Relaxed structures from a DFT study of Al on Si's site near the interface of SiO2 on the polar faces of Al0.25Ga0.75N

They can include metastable forms and reference structures, such as a clean host or a free molecule. Learned potentials proposed many of the starting structures, and made any amorphous part.

A periodic cell (Al21Ga59H6N75O73Si32, charge -1), relaxed in r2SCAN:
266
Lattice="11.4786 0 0 -0.4415 11.4701 0 0.8757 -0.6175 24.9292" pbc="T T T"
N 8.604 7.178 0.497
N 4.646 11.005 0.602
N 9.435 4.102 0.665
N 6.266 4.92 0.748
N 0.2 6.415 0.712
N 5.475 7.873 0.711
N 7.263 1.877 0.845
N 1.078 3.334 0.835
N 3.288 5.714 0.799
N 1.923 0.306 0.862
N 10.437 1.067 0.927
N 10.835 9.536 0.891
N 7.811 10.276 0.872
N 4.178 2.654 0.983
Ga 8.085 5.39 1.242
Ga 6.803 0.051 1.34
Ga 3.79 0.786 1.342
Ga 11.187 4.655 1.331
Ga 10.361 7.692 1.291
Ga 7.227 8.459 1.324
Ga 4.196 9.233 1.324
Ga 9.065 2.338 1.393
Ga 2.827 3.933 1.448
Al 5.043 6.188 1.422
N 2.383 8.766 1.448
Al 0.66 1.586 1.456
Ga 5.961 3.17 1.467
Ga 1.908 6.969 1.48
Al 1.098 10.019 1.491
Al 9.522 10.797 1.454
N 8.075 5.425 3.239
N 6.813 0.085 3.305
N 3.755 0.826 3.32
N 0.662 1.637 3.323
N 9.016 2.374 3.341
N 11.193 4.66 3.285
N 5.034 6.191 3.329
N 10.323 7.7 3.265
N 7.218 8.449 3.288
N 9.456 10.773 3.33
N 5.955 3.19 3.398
N 2.848 3.957 3.384
N 1.966 6.884 3.442
N 4.262 9.232 3.368
N 1.036 10.058 3.387
Al 2.426 8.749 3.641
Ga 10.362 1.097 3.934
Ga 4.17 2.624 3.949
Ga 9.423 4.177 3.922
Al 6.357 4.953 3.929
Ga 8.559 7.196 3.913
Al 5.489 7.959 3.931
Ga 10.777 9.492 3.947
Ga 7.678 10.254 3.923
Ga 1.975 0.345 3.957
Ga 7.249 1.856 3.962
Ga 1.06 3.419 3.956
Al 3.301 5.696 3.982
Ga 0.172 6.433 3.957
Ga 4.627 11.01 3.967
N 6.367 4.945 5.832
N 5.465 7.987 5.837
N 2.435 8.72 5.803
N 1.968 0.349 5.891
N 10.348 1.095 5.878
N 7.225 1.822 5.911
N 4.152 2.633 5.902
N 1.02 3.429 5.896
N 9.472 4.19 5.88
N 3.28 5.716 5.876
N 0.192 6.42 5.918
N 8.553 7.218 5.874
N 10.778 9.49 5.882
N 7.646 10.291 5.895
N 4.633 11.008 5.934
Al 1.961 6.98 6.401
Al 4.156 9.23 6.424
Ga 1.103 9.996 6.428
Al 6.796 0.073 6.501
Ga 3.735 0.83 6.507
Ga 0.637 1.613 6.501
Ga 9.009 2.38 6.463
Ga 5.931 3.167 6.499
Ga 2.809 3.93 6.479
Al 11.206 4.67 6.485
Ga 8.113 5.438 6.532
Ga 5.053 6.217 6.532
Ga 10.322 7.719 6.498
Ga 7.211 8.486 6.521
Ga 9.449 10.769 6.474
N 1.951 6.937 8.333
N 6.79 0.095 8.401
N 0.662 1.569 8.447
N 8.999 2.373 8.39
N 2.827 3.894 8.419
N 11.202 4.641 8.371
N 10.295 7.751 8.443
N 4.208 9.213 8.366
N 1.085 10.079 8.424
N 9.458 10.76 8.415
N 3.694 0.873 8.469
N 5.888 3.213 8.463
N 8.059 5.424 8.494
N 5.09 6.224 8.528
N 7.165 8.465 8.491
Ga 0.143 6.443 8.946
Ga 2.404 8.745 8.886
Al 1.967 0.347 9.042
Ga 10.326 1.093 8.993
Ga 7.231 1.896 9.033
Al 4.139 2.662 8.957
Ga 9.436 4.149 9.045
Ga 3.298 5.667 9.031
Ga 7.681 10.266 9.016
Ga 4.585 11.017 9.015
Ga 1.052 3.374 9.069
Ga 8.538 7.221 9.127
Ga 10.805 9.522 9.072
Al 6.343 4.935 9.157
Al 5.445 7.992 9.152
N 4.1 2.715 10.797
N 2.381 8.671 10.825
N 10.313 1.111 10.902
N 0.172 6.472 10.879
N 7.709 10.278 10.937
N 1.988 0.367 11.003
N 7.274 1.905 10.983
N 1.008 3.295 11.021
N 9.448 4.092 10.962
N 3.225 5.707 11.03
N 4.545 11.005 11.019
N 6.327 4.925 11.126
N 8.555 7.226 11.069
N 10.842 9.561 11.082
Al 1.897 6.942 11.151
N 5.362 8.066 11.151
Ga 3.797 0.971 11.445
Ga 6.804 0.104 11.518
Ga 11.215 4.666 11.548
Ga 9.452 10.816 11.527
Al 0.561 1.522 11.585
Al 9.032 2.357 11.578
Ga 5.841 3.074 11.59
Al 3.955 9.311 11.638
Ga 1.194 10.018 11.557
Ga 2.768 3.884 11.673
Ga 8.173 5.397 11.684
Ga 7.235 8.524 11.691
Ga 4.983 6.214 11.821
Ga 10.353 7.725 11.752
O 5.141 2.027 13.048
O 2.664 9.679 13.075
O 11.714 0.942 13.206
H 2.822 3.804 13.193
O 6.934 -0.089 13.288
O 9.309 2.125 13.275
O 11.376 5.163 13.286
H 10.56 7.853 13.265
O 8.677 5.261 13.412
O 7.544 8.894 13.461
O 4.955 6.131 13.664
O 9.078 11.033 13.786
Si 10.295 1.072 13.984
Si 7.498 10.391 14.036
Si 10.07 5.263 14.213
Si 5.239 2.336 14.641
Si 2.946 9.33 14.678
O 6.377 3.504 14.807
O 3.288 7.769 14.806
O 4.275 10.203 14.895
Si 4.139 6.399 15.027
O 3.744 2.731 15.128
O 10.158 4.028 15.249
O 10.062 6.581 15.197
O 2.998 5.256 15.271
O 10.633 1.478 15.515
O 6.865 10.434 15.537
O 5.702 1.099 15.556
O 1.166 3.255 15.682
O 1.712 9.635 15.684
Si 2.704 3.757 15.814
Si 5.355 10.985 15.806
O 7.73 5.606 15.94
Si 11.079 2.974 16.017
Si 7.123 4.092 16.123
Si 8.908 6.699 16.306
O 5.046 6.556 16.407
O 8.514 8.279 16.508
O 10.703 9.785 16.513
O 8.154 3.021 16.765
Si 0.746 9.437 16.989
O 5.946 4.254 17.234
Si 9.309 9.46 17.299
O 4.865 10.68 17.303
O 3.025 3.747 17.381
O 10.654 3.094 17.589
O 0.738 7.907 17.592
O 8.425 10.788 17.615
Si 5.57 5.743 17.746
O 9.439 6.239 17.768
Si 9.101 2.991 18.095
O 1.228 10.509 18.128
O 6.895 6.272 18.582
Si 3.037 4.628 18.714
O 1.724 5.587 18.734
Si 5.29 -0.239 18.813
O 4.342 5.598 18.787
O 9.771 8.975 18.78
O 8.949 1.612 18.902
Si 1.248 7.123 18.941
Si 8.37 0.116 18.96
O 4.363 1.085 18.97
Si 8.434 5.802 18.964
O 6.791 0.205 19.14
O 8.606 4.19 19.08
O 2.569 7.986 19.295
Si 1.509 -0.386 19.655
O 4.364 9.958 19.693
O 3.137 3.485 19.847
O 1.968 1.146 19.853
Si 3.406 1.895 20.022
O 11.607 7.033 20.136
Si 9.818 9.879 20.136
O 11.011 10.957 20.101
O 8.477 10.759 20.244
O 8.966 6.492 20.321
Si 3.14 9.105 20.3
O 1.953 10.154 20.643
Si 10.255 7.188 21.027
O 10.001 8.769 21.271
O 4.117 1.808 21.455
O 3.513 8.287 21.622
O 5.953 0.02 22.19
Si 5.141 1.329 22.605
O 10.278 6.575 22.559
O 5.893 8.559 23.006
O 1.421 7.318 23.065
Si 2.844 8.068 23.065
O 1.639 0.296 23.322
O 10.495 1.824 23.344
O 5.976 2.561 23.261
O 8.775 3.73 23.311
O 11.445 4.298 23.268
O 7.714 6.06 23.349
O 2.756 4.676 23.373
O 5.495 5.332 23.368
Ga 5.975 10.272 23.464
O 8.607 8.295 23.556
O 10.324 10.221 23.642
O 7.727 10.843 23.603
Ga 7.029 4.104 23.693
Ga 1.147 5.592 23.669
Si 9.12 6.776 23.687
Al 6.24 7.061 23.709
O 2.76 9.566 23.721
O 4.14 0.689 23.774
Si 10.256 3.346 23.77
Ga 11.415 0.417 23.887
O 3.85 7.054 23.89
Si 2.908 -0.326 24.035
Si 4.005 5.409 24.006
Si 8.838 9.807 24.037
H 8.13 1.241 24.749
H 2.013 2.754 24.741
H 11.699 8.978 24.796
H 5.127 2.117 24.897

A periodic cell (Al21Ga59H6N75O73Si32, net moment 1 μB), relaxed in r2SCAN:
266
Lattice="11.4786 0 0 -0.4415 11.4701 0 0.8757 -0.6175 24.9292" pbc="T T T"
N 8.504 7.188 0.482
N 4.59 10.981 0.542
N 5.386 7.862 0.645
N 2.269 8.786 0.604
N 9.384 4.114 0.657
N 6.23 4.897 0.738
N 0.136 6.41 0.702
N 7.199 1.869 0.833
N 1.012 3.346 0.836
N 3.24 5.707 0.759
N 7.753 10.278 0.836
N 1.863 0.364 0.871
N 10.364 1.077 0.922
N 10.747 9.531 0.85
N 4.119 2.665 0.958
Ga 8.032 5.393 1.235
Ga 10.282 7.688 1.247
Ga 4.086 9.204 1.232
Ga 6.755 0.043 1.319
Ga 3.728 0.803 1.293
Ga 11.133 4.659 1.328
Ga 7.145 8.46 1.283
Al 1.042 10.023 1.313
Ga 8.999 2.348 1.382
Ga 2.759 3.934 1.431
Al 4.996 6.166 1.387
Ga 1.863 7.017 1.361
Al 9.462 10.803 1.431
Al 0.583 1.607 1.452
Ga 5.903 3.159 1.466
N 8.025 5.424 3.226
N 10.263 7.693 3.224
N 7.137 8.452 3.248
N 4.098 9.193 3.246
N 1.078 9.96 3.234
N 6.752 0.061 3.275
N 3.715 0.821 3.273
N 0.612 1.615 3.317
N 8.96 2.372 3.328
N 11.154 4.659 3.277
N 4.985 6.185 3.289
N 1.944 6.976 3.317
N 9.423 10.761 3.304
N 5.902 3.183 3.388
N 2.791 3.967 3.362
Ga 1.937 0.302 3.881
Ga 10.308 1.091 3.919
Ga 7.194 1.844 3.948
Ga 4.115 2.623 3.929
Ga 1.014 3.405 3.946
Ga 9.375 4.178 3.912
Al 6.308 4.949 3.913
Al 3.247 5.713 3.927
Ga 0.135 6.446 3.899
Ga 8.496 7.199 3.886
Al 5.41 7.956 3.875
Al 2.367 8.738 3.9
Ga 10.764 9.476 3.874
Ga 7.637 10.242 3.9
Ga 4.559 10.988 3.915
N 1.929 0.32 5.828
N 6.317 4.947 5.812
N 3.223 5.727 5.826
N 8.509 7.221 5.844
N 5.404 7.998 5.788
N 2.393 8.714 5.826
N 10.758 9.489 5.821
N 10.305 1.088 5.857
N 7.18 1.813 5.889
N 4.106 2.624 5.876
N 0.983 3.421 5.878
N 9.43 4.189 5.863
N 0.168 6.423 5.867
N 7.607 10.285 5.864
N 4.588 10.985 5.885
Ga 8.968 2.374 6.449
Al 1.916 6.956 6.427
Ga 9.414 10.758 6.444
Al 6.755 0.064 6.477
Ga 3.692 0.819 6.476
Ga 0.602 1.599 6.468
Ga 5.889 3.162 6.483
Ga 2.772 3.929 6.458
Al 11.168 4.669 6.458
Ga 8.07 5.438 6.514
Ga 5.004 6.219 6.508
Ga 10.287 7.719 6.462
Ga 7.165 8.483 6.495
Al 4.132 9.23 6.453
Ga 1.043 10.008 6.454
N 11.174 4.643 8.343
N 1.923 6.936 8.331
N 6.755 0.088 8.376
N 3.665 0.865 8.438
N 0.638 1.558 8.413
N 8.969 2.367 8.371
N 5.858 3.207 8.442
N 2.805 3.894 8.396
N 10.266 7.749 8.409
N 4.171 9.21 8.37
N 1.056 10.07 8.421
N 9.428 10.749 8.383
N 8.03 5.423 8.47
N 5.055 6.223 8.505
N 7.127 8.462 8.463
Al 4.113 2.656 8.946
Ga 0.108 6.442 8.941
Ga 2.372 8.737 8.916
Al 1.942 0.345 9.032
Ga 10.298 1.084 8.971
Ga 7.202 1.889 9.024
Ga 1.025 3.37 9.039
Ga 9.408 4.145 9.026
Ga 3.27 5.661 9.038
Ga 7.65 10.262 9.004
Ga 4.558 11.019 9.021
Al 6.317 4.929 9.139
Ga 8.506 7.22 9.107
Ga 10.766 9.516 9.07
Al 5.417 7.987 9.154
N 4.086 2.704 10.79
N 10.295 1.103 10.878
N 9.43 4.088 10.941
N 0.146 6.472 10.863
N 2.355 8.666 10.855
N 7.687 10.276 10.923
N 1.973 0.362 10.982
N 7.256 1.899 10.971
N 0.992 3.29 10.987
N 3.202 5.7 11.031
N 8.529 7.229 11.049
N 4.53 11.003 11.018
N 6.318 4.917 11.102
N 5.34 8.064 11.146
N 10.816 9.56 11.072
Al 1.868 6.93 11.185
Ga 3.778 0.965 11.447
Ga 6.79 0.103 11.527
Ga 11.198 4.657 11.524
Ga 9.428 10.817 11.535
Al 0.544 1.522 11.556
Al 9.018 2.351 11.563
Ga 5.826 3.07 11.595
Ga 1.165 10.025 11.559
Ga 2.746 3.87 11.669
Ga 8.163 5.396 11.677
Ga 10.324 7.722 11.742
Ga 7.214 8.527 11.694
Al 3.937 9.314 11.662
Ga 4.979 6.202 11.805
O 5.145 2.044 13.068
O 2.696 9.721 13.106
O 11.722 0.936 13.175
H 2.796 3.757 13.189
O 6.954 -0.07 13.297
O 9.32 2.124 13.256
O 11.423 5.152 13.255
H 10.539 7.848 13.253
O 8.73 5.294 13.389
O 7.532 8.909 13.462
O 5.026 6.063 13.636
O 9.097 11.032 13.759
Si 10.311 1.077 13.967
Si 7.511 10.404 14.049
Si 10.124 5.259 14.192
Si 5.279 2.342 14.667
O 3.378 7.756 14.691
Si 3.039 9.324 14.693
O 6.445 3.489 14.804
O 4.379 10.174 14.911
Si 4.208 6.389 14.986
O 3.804 2.77 15.186
O 10.197 4.009 15.211
O 3.039 5.28 15.247
O 10.159 6.563 15.194
O 10.672 1.473 15.493
O 5.713 1.096 15.59
O 6.931 10.476 15.571
O 1.211 3.26 15.663
Si 2.736 3.796 15.826
O 1.899 9.58 15.813
O 7.824 5.613 15.94
Si 5.404 10.986 15.86
Si 11.125 2.971 15.995
Si 7.193 4.1 16.11
Si 9.015 6.696 16.312
O 5.126 6.581 16.353
O 8.677 8.292 16.517
O 10.944 9.694 16.66
O 8.209 3.022 16.76
O 6.009 4.285 17.211
Si 0.994 9.432 17.163
O 2.994 3.858 17.402
Si 9.494 9.426 17.356
O 4.904 10.645 17.354
O 10.707 3.099 17.567
O 8.631 10.778 17.628
Si 5.665 5.788 17.7
O 9.541 6.239 17.778
O 1.115 7.98 17.92
Si 9.159 2.999 18.085
O 1.466 10.567 18.24
O 6.991 6.309 18.539
Si 3.17 4.678 18.759
O 4.448 5.681 18.752
Si 5.405 -0.342 18.894
O 8.999 1.622 18.893
O 9.882 8.936 18.856
Si 8.511 0.096 18.954
O 1.884 5.625 19.006
Si 8.512 5.813 18.958
O 6.929 0.077 19.135
O 4.495 0.987 19.117
O 8.666 4.199 19.072
Si 1.442 7.149 19.298
Si 1.692 -0.329 19.755
O 3.402 3.499 19.826
O 4.518 9.847 19.802
O 2.053 1.241 19.881
O 2.667 7.917 20.026
Si 3.529 1.909 20.057
Si 9.954 9.869 20.19
O 11.206 10.88 20.187
O 8.999 6.492 20.341
O 11.648 6.986 20.305
O 8.654 10.809 20.266
Si 3.336 9.219 20.716
O 2.198 10.368 20.82
Si 10.259 7.179 21.097
O 10.033 8.763 21.342
O 4.15 1.876 21.538
O 5.888 -0.075 22.107
O 3.798 8.778 22.226
Si 5.152 1.254 22.612
O 10.241 6.576 22.638
O 6.053 8.535 22.853
O 1.625 7.259 23.201
O 6.11 2.341 23.334
O 8.787 3.883 23.281
O 11.464 4.241 23.254
O 5.503 5.015 23.319
O 7.601 6.095 23.302
O 1.575 0.672 23.427
O 10.293 1.823 23.366
O 2.721 4.571 23.372
O 8.513 8.32 23.515
Ga 5.927 10.322 23.474
O 4.157 6.88 23.629
Si 2.913 8.162 23.594
O 10.281 10.263 23.619
O 7.673 10.842 23.562
Ga 7.032 3.972 23.697
Ga 1.149 5.552 23.659
Si 9.005 6.779 23.676
Al 6.052 6.903 23.652
O 2.184 9.693 23.729
O 4.143 0.585 23.761
Si 10.222 3.37 23.762
Ga 11.323 0.48 23.879
Si 4.025 5.242 23.934
Si 2.754 -0.203 24.033
Si 8.801 9.821 24.005
H 8.066 1.246 24.737
H 1.932 2.735 24.74
H 11.608 8.982 24.755
H 5.1 2.126 24.873

A periodic cell (Al21Ga59H6N75O73Si32, net moment 1 μB), relaxed in r2SCAN:
266
Lattice="11.4786 0 0 -0.4415 11.4701 0 0.8757 -0.6175 24.9292" pbc="T T T"
N 8.564 7.214 0.474
N 9.505 4.146 0.673
N 0.267 6.423 0.741
N 2.461 8.753 0.702
N 4.652 11.101 0.741
N 1.948 0.317 0.821
N 1.116 3.328 0.842
N 6.352 4.933 0.793
N 3.388 5.673 0.774
N 5.51 7.918 0.816
N 10.86 9.542 0.816
N 10.435 1.068 0.882
N 7.305 1.9 0.851
N 7.801 10.292 0.861
N 4.214 2.664 0.974
Ga 10.397 7.693 1.234
Ga 11.26 4.673 1.345
Ga 8.158 5.414 1.288
Ga 4.176 9.268 1.338
Al 1.187 9.961 1.324
Ga 6.84 0.098 1.411
Ga 3.761 0.835 1.413
Al 0.667 1.575 1.419
Ga 9.109 2.372 1.382
Ga 2.02 7.024 1.359
Ga 7.258 8.486 1.393
Al 9.543 10.797 1.41
Ga 5.991 3.177 1.48
Ga 2.859 3.936 1.465
Al 5.094 6.194 1.45
N 10.349 7.703 3.22
N 6.845 0.088 3.345
N 0.689 1.612 3.294
N 9.049 2.388 3.33
N 11.246 4.666 3.292
N 8.119 5.441 3.261
N 5.074 6.199 3.343
N 2.044 6.974 3.346
N 7.242 8.47 3.328
N 4.198 9.224 3.345
N 1.161 9.967 3.253
N 9.506 10.767 3.293
N 3.77 0.848 3.354
N 5.981 3.199 3.403
N 2.874 3.973 3.392
Ga 1.992 0.304 3.919
Ga 10.39 1.096 3.922
Ga 9.473 4.187 3.932
Al 6.394 4.963 3.944
Ga 0.234 6.457 3.902
Ga 8.601 7.212 3.929
Al 5.498 7.974 3.929
Al 2.454 8.742 3.924
Ga 10.847 9.485 3.882
Ga 7.285 1.875 3.98
Ga 4.196 2.647 3.977
Ga 1.093 3.4 3.954
Al 3.329 5.722 3.962
Ga 7.733 10.267 3.95
Ga 4.64 11.016 3.973
N 6.392 4.959 5.838
N 5.479 8.01 5.833
N 10.826 9.501 5.832
N 1.985 0.333 5.858
N 10.375 1.099 5.863
N 7.253 1.835 5.916
N 4.177 2.643 5.914
N 1.048 3.426 5.889
N 9.502 4.199 5.881
N 3.294 5.737 5.858
N 0.237 6.435 5.878
N 8.588 7.232 5.879
N 2.457 8.728 5.855
N 7.682 10.303 5.904
N 4.657 11.008 5.931
Al 1.981 6.969 6.445
Al 6.823 0.085 6.507
Ga 3.749 0.835 6.504
Ga 0.664 1.612 6.497
Ga 9.042 2.386 6.47
Ga 5.959 3.179 6.512
Ga 2.831 3.944 6.48
Al 11.239 4.682 6.472
Ga 8.143 5.448 6.538
Ga 5.073 6.23 6.533
Ga 10.365 7.732 6.486
Ga 7.239 8.495 6.524
Al 4.198 9.246 6.476
Ga 1.107 10.02 6.48
Ga 9.49 10.772 6.471
N 1.972 6.951 8.348
N 6.808 0.105 8.403
N 0.69 1.574 8.44
N 9.026 2.379 8.391
N 2.847 3.91 8.413
N 11.227 4.659 8.358
N 10.328 7.766 8.432
N 4.226 9.227 8.389
N 1.11 10.091 8.445
N 9.49 10.764 8.406
N 3.711 0.881 8.457
N 5.91 3.223 8.464
N 8.082 5.435 8.491
N 5.108 6.238 8.524
N 7.185 8.475 8.487
Ga 2.425 8.754 8.926
Ga 10.354 1.098 8.998
Ga 7.254 1.907 9.037
Al 4.157 2.671 8.953
Ga 9.463 4.159 9.042
Ga 3.318 5.677 9.048
Ga 0.162 6.454 8.965
Ga 7.708 10.277 9.015
Ga 4.602 11.039 9.038
Al 1.996 0.365 9.074
Ga 1.071 3.385 9.066
Ga 8.566 7.233 9.122
Ga 10.827 9.532 9.101
Al 6.363 4.947 9.156
Al 5.468 8.002 9.165
N 4.114 2.729 10.784
N 10.332 1.119 10.902
N 0.19 6.484 10.892
N 2.398 8.682 10.855
N 7.731 10.288 10.932
N 2.017 0.39 11.023
N 7.285 1.916 10.985
N 1.019 3.309 11.015
N 9.464 4.103 10.955
N 3.238 5.719 11.032
N 4.558 11.023 11.029
N 6.339 4.936 11.119
N 8.577 7.238 11.06
N 10.864 9.575 11.099
Al 1.913 6.953 11.189
N 5.378 8.078 11.154
Ga 6.823 0.111 11.513
Ga 3.83 1.004 11.517
Al 0.579 1.537 11.594
Al 9.047 2.368 11.573
Ga 5.848 3.083 11.58
Ga 11.226 4.675 11.556
Al 3.974 9.332 11.647
Ga 1.214 10.045 11.609
Ga 9.469 10.827 11.55
Ga 2.783 3.892 11.663
Ga 8.185 5.407 11.672
Ga 7.254 8.532 11.685
Ga 4.998 6.223 11.822
Ga 10.368 7.737 11.766
O 5.079 1.983 13.024
O 2.601 9.748 13.092
O 11.721 0.957 13.213
H 2.834 3.794 13.18
O 6.946 -0.08 13.282
O 9.31 2.128 13.267
O 11.36 5.168 13.295
H 10.564 7.862 13.28
O 8.658 5.264 13.402
O 7.556 8.897 13.453
O 4.952 6.124 13.656
O 9.09 11.032 13.758
Si 10.295 1.078 13.98
Si 7.507 10.393 14.026
Si 10.047 5.261 14.213
Si 5.179 2.304 14.627
O 3.201 7.739 14.694
Si 2.911 9.319 14.676
O 6.32 3.475 14.766
O 4.3 10.114 14.847
Si 4.08 6.395 14.984
O 3.691 2.708 15.118
O 10.111 4.019 15.238
O 2.95 5.238 15.205
O 10.031 6.573 15.203
O 5.636 1.056 15.527
O 10.596 1.467 15.519
O 6.869 10.438 15.523
O 1.111 3.246 15.657
Si 2.647 3.753 15.778
O 1.741 9.617 15.758
Si 5.339 10.943 15.77
O 7.67 5.623 15.906
Si 11.029 2.97 16.014
Si 7.055 4.107 16.077
Si 8.859 6.703 16.292
O 4.95 6.585 16.382
O 8.503 8.292 16.496
O 10.718 9.773 16.55
O 8.084 3.042 16.73
Si 0.753 9.416 17.052
O 5.86 4.275 17.168
O 2.944 3.785 17.345
Si 9.302 9.461 17.302
O 4.837 10.613 17.255
O 10.583 3.098 17.581
O 8.41 10.788 17.602
Si 5.478 5.754 17.709
O 0.73 7.892 17.664
O 9.358 6.24 17.767
Si 9.022 3.001 18.064
O 1.225 10.464 18.215
O 6.804 6.275 18.549
Si 2.955 4.633 18.697
Si 5.226 -0.297 18.758
O 1.631 5.565 18.799
O 4.261 5.601 18.759
O 9.733 8.983 18.797
Si 8.309 0.116 18.927
O 4.297 1.04 18.867
O 8.847 1.625 18.866
Si 8.333 5.796 18.94
Si 1.185 7.107 19.034
O 6.725 0.153 19.115
O 8.513 4.188 19.059
O 2.495 7.921 19.477
O 4.285 9.925 19.651
Si 1.517 -0.457 19.752
O 3.068 3.452 19.788
O 1.96 1.087 19.922
Si 3.378 1.873 19.928
Si 9.761 9.891 20.149
O 11.491 7.031 20.193
O 8.447 10.811 20.231
O 11.013 10.895 20.197
O 8.836 6.473 20.321
Si 3.155 9.05 20.425
O 1.965 10.113 20.757
Si 10.108 7.196 21.021
O 4.214 1.861 21.311
O 9.812 8.764 21.286
O 3.734 8.278 21.68
O 5.77 -0.169 22.159
Si 5.063 1.224 22.478
O 10.105 6.644 22.585
O 6.319 2.099 23.108
O 1.562 0.287 23.325
O 10.515 1.926 23.347
O 8.939 3.995 23.309
O 5.455 4.135 23.31
O 11.555 4.44 23.289
O 2.026 7.291 23.326
Si 3.462 8.146 23.319
O 7.458 6.077 23.387
O 2.815 4.469 23.457
O 4.581 6.536 23.493
O 5.261 8.715 23.539
O 8.24 8.274 23.583
O 2.92 9.748 23.553
O 10.151 10.236 23.568
O 7.554 10.813 23.603
O 4.037 0.88 23.707
Ga 1.392 5.628 23.709
Si 8.946 6.762 23.698
Ga 5.768 10.445 23.705
Ga 11.333 0.418 23.841
Si 10.391 3.463 23.779
Ga 7.215 4.16 23.771
Si 4.229 4.994 23.923
Al 6.202 7.292 23.867
Si 2.894 -0.264 23.979
Si 8.693 9.802 24.027
H 2.068 2.779 24.749
H 11.731 8.963 24.719
H 8.146 1.243 24.758
H 5.104 2.059 24.888
